DFT results

Formula  Space group  Functional  c-axis resistivity–mean free path product [10⁻¹⁶ Ω m²]
SrScAs  P4/nmm  r2SCAN  25.42